At the PET-MAD-S 1.6+D3(BJ) (machine-learned potential) level, trigonal ordered GaTe₀.₂₅S₀.₇₅ (#156) shows a ΔE_f of -0.7 eV per atom.